{"formula": "Cu3AgHg2Sn2Te8", "sg": "#5", "xc": "PBEsol", "alloy formation enthalpy from the I-42m parent compounds Cu2HgSnTe4 and Ag2HgSnTe4 [meV per atom]": 1.289}